Simulation summary

compound  space group  system  functional  remark  result
Sc₂(CN₂)₃  R3̄c  boron interstitial  r²SCAN  -  relaxation volume Ω_rel of an interstitial boron atom 9.7 Å^3; Δμ_tot of the cell upon incorporation of a single B atom 1 μB
BaNiGe  Pnma  boron interstitial  r²SCAN  -  relaxation volume Ω_rel of an interstitial boron atom 13.2 Å^3; Δμ_tot of the cell upon incorporation of a single B atom 0.00 μB
MnGeN₂  Pna2₁  boron interstitial  r²SCAN  with one N atom pushed out of its site  relaxation volume Ω_rel of an interstitial boron atom 12.2 Å^3
Ti₄N₅  I4/m  boron interstitial  r²SCAN  -  relaxation volume Ω_rel of an interstitial boron atom 2.0 Å^3; Δμ_tot of the cell upon incorporation of a single B atom 0.00 μB
Zr3C2  R-3m  interstitial B  r²SCAN  -  relaxation volume Ω_rel of an interstitial boron atom 7.0 Å^3; Δμ_tot of the cell upon incorporation of a single B atom 0.00 μB
Zn4TeSe3  R3m  interstitial B  r2SCAN+rVV10  -  relaxation volume Ω_rel of an interstitial boron atom 18.2 Å^3; Δμ_tot of the cell upon incorporation of a single B atom 1 μB
Ni₃Si₄  R3̄m  boron interstitial  r²SCAN  with one Ni atom pushed out of its site  relaxation volume Ω_rel of an interstitial boron atom 3.0 Å^3
Cu₅Ge₂  Cmcm  boron interstitial  r²SCAN  -  relaxation volume Ω_rel of an interstitial boron atom 4.3 Å^3; Δμ_tot of the cell upon incorporation of a single B atom 0.00 μB
SrSiO3  P-1  interstitial B  r²SCAN  -  relaxation volume Ω_rel of an interstitial boron atom 3.5 Å^3; Δμ_tot of the cell upon incorporation of a single B atom 1 μB
HgCd5O6  C2/m  interstitial B  r²SCAN  -  relaxation volume Ω_rel of an interstitial boron atom 24.8 Å^3; Δμ_tot of the cell upon incorporation of a single B atom 0.00 μB
In8As7P  F-43m  interstitial B  r2SCAN+rVV10  -  relaxation volume Ω_rel of an interstitial boron atom 29.6 Å^3; Δμ_tot of the cell upon incorporation of a single B atom 0.00 μB
Ni₃₁Si₁₂  P321  boron interstitial  r²SCAN  -  relaxation volume Ω_rel of an interstitial boron atom 5.8 Å^3; Δμ_tot of the cell upon incorporation of a single B atom 0.00 μB
HgCdTe₂  P4̄m2  boron interstitial  r2SCAN+rVV10  -  relaxation volume Ω_rel of an interstitial boron atom 1.9 Å^3; Δμ_tot of the cell upon incorporation of a single B atom 0.00 μB
MnCuAs  Pnma  boron interstitial  r²SCAN  -  relaxation volume Ω_rel of an interstitial boron atom 21.2 Å^3; Δμ_tot of the cell upon incorporation of a single B atom 0.79 μB
Sr2AuGe2  C2/m  interstitial B  r²SCAN  -  relaxation volume Ω_rel of an interstitial boron atom 24.8 Å^3; Δμ_tot of the cell upon incorporation of a single B atom 0.00 μB
Sc3Ge2  P4/mbm  interstitial B  r²SCAN  -  relaxation volume Ω_rel of an interstitial boron atom 7.1 Å^3; Δμ_tot of the cell upon incorporation of a single B atom 0.46 μB
Ta₃AlC  Cmcm  boron interstitial  r²SCAN  -  relaxation volume Ω_rel of an interstitial boron atom 8.8 Å^3; Δμ_tot of the cell upon incorporation of a single B atom 0.00 μB
CaAu₃Ga₃  P2₁/m  boron interstitial  r²SCAN  -  relaxation volume Ω_rel of an interstitial boron atom 10.1 Å^3; Δμ_tot of the cell upon incorporation of a single B atom 0.00 μB
Mg₂C₃  C2/m  boron interstitial  r²SCAN  with one C atom pushed out of its site  relaxation volume Ω_rel of an interstitial boron atom 14.6 Å^3
Na₂SrMnV₂O₈  P2₁/c  boron interstitial  r2SCAN+U  -  relaxation volume Ω_rel of an interstitial boron atom 13.7 Å^3; Δμ_tot of the cell upon incorporation of a single B atom -1 μB
Pd₆Al₅  Immm  boron interstitial  r²SCAN  -  relaxation volume Ω_rel of an interstitial boron atom 1.6 Å^3; Δμ_tot of the cell upon incorporation of a single B atom 0.00 μB